Q: What does PET-OMat-S (machine-learned potential) give for NiSiV (space group F-43m)?
A: The formation energy is -0.36 eV per atom.